DFT results

Crystal, Case, Functional, Remark, Result
free-standing (-101) slab of monoclinic (P21/c) Hf₀.₅Zr₀.₅O₂ with 8 cation layers, "alternating Hf/Zr layers, coverage of 1 HCl per 35 Å² surface cell on each side", r2SCAN+rVV10, not checked against measurements, mean QTAIM charge of the cations in cation plane 1 from the surface (top and bottom averaged) 2.63 e; mean QTAIM charge of the cations in cation plane 2 from the surface (top and bottom averaged) 2.67 e; mean QTAIM charge of the cations in cation plane 3 from the surface (top and bottom averaged) 2.66 e; mean QTAIM charge of the cations in cation plane 4 from the surface (top and bottom averaged) 2.66 e
"freestanding ZrO₂ membrane with (001) faces and 6 cation layers, derived from the polar oIII polymorph (Pca2_1)", "bulk polarization along c, both surfaces with 2 HF adsorbed apiece per 27 Å² cell, surface polarity assigned as cleaved", r2SCAN+rVV10, "not checked against measurements; the film left that phase as it relaxed, and what it became depends on the search", mean Bader charge of the cations in cation layer 1 from the face the polarization points toward 2.73 e; mean Bader charge of the cations in cation layer 2 from the face the polarization points toward 2.68 e; mean Bader charge of the cations in cation layer 3 from the face the polarization points toward 2.67 e; mean Bader charge of the cations in cation layer 4 from the face the polarization points toward 2.67 e; mean Bader charge of the cations in cation layer 5 from the face the polarization points toward 2.68 e; mean Bader charge of the cations in cation layer 6 from the face the polarization points toward 2.73 e
free-standing (100) slab of tetragonal (P42/nmc) HfO₂ with 7 cation layers, "indices in the a, b, c = 3.6, 3.6, 5.2 Å setting, adsorbate-free", r2SCAN+rVV10, not checked against measurements, mean QTAIM charge of the cations in cation plane 1 from the surface (top and bottom averaged) 2.60 e; mean QTAIM charge of the cations in cation plane 2 from the surface (top and bottom averaged) 2.65 e; mean QTAIM charge of the cations in cation plane 3 from the surface (top and bottom averaged) 2.65 e; mean QTAIM charge of the cations in cation plane 4 from the surface (top and bottom averaged) 2.69 e